Computed values

ordered MgSe0.5S0.5 [P4/mmm]
functional: r²SCAN+rVV10
volume: 18.8 Å^3/atom

Sn [R-3m]
functional: DFT-r2SCAN
N(E) within ~0.2 eV of EF: 0.481 states/eV per atom

fcc copper
functional: DFT-PBEsol
bulk modulus: 166 GPa
experimental value: bulk modulus 140 GPa (fcc)

TaGeC2 [P63mc]
functional: DFT-r2SCAN
N(E) within ~0.4 eV of EF: 0.279 states/eV per atom